The (001) surface of orthorhombic BaPd₂Si (#62) was studied in r2SCAN, where its WF equals 3.2 eV.

trigonal C₃Hg₂Nb₄ (#164) was studied in r2SCAN+rVV10, where its magnetic moment equals 0.0 μ_B/atom.

orthorhombic K₂O₂Zn (#72) was studied in r2SCAN+rVV10, where its formation energy per atom equals -1.5 eV/atom.

O1-CoO₂ (#164) was studied in r2SCAN, where its formation energy per atom equals -1.0 eV/atom.

Within r2SCAN, orthorhombic InPoTh (#62) is found to have a magnetic moment of 0.0 μ_B/atom.

orthorhombic AlDy₂Ni₂ (#71) was studied in r2SCAN, where its crystal density equals 8.47 g/cm³, its signed distance to the hull of all other phases (positive above) equals -9 meV/atom and its electronic DOS g(EF) equals 0.56 per eV per atom.

Within r2SCAN+rVV10, cubic Ac₄PRh₃ (#221) is found to have a calculated VBM–CBM gap of 0.0 eV.

triclinic InAsO₄·H₂O (#2) was studied in HSE06, where its calculated VBM–CBM gap equals 4.4 eV.

2H-MoS2 (P63/mmc) was studied in r2SCAN+D4, where its crystal density equals 4.83 g/cm³ and its signed distance to the hull of all other phases (positive above) equals -252 meV/atom. In the lab, it shows a density of 5 g/cm³ (C7 type, single crystal, X-ray density).

The (10-17) surface of La2PTe (R-3m) was studied in PBE, where its surface energy equals 0.7 J m⁻².

tetragonal BaGa₂Pd₂ (#129) was studied in r2SCAN, where its crystal density equals 7.64 g/cm³, its signed distance to the hull of all other phases (positive above) equals 41 meV/atom, its cohesive energy per atom equals 3.88 eV/atom and its electronic DOS g(EF) equals 0.53 per eV per atom.

The (0001) surface of trigonal CdGe₂I₆ (#162) was studied in r2SCAN+D4, where its ionisation energy equals 6.1 eV.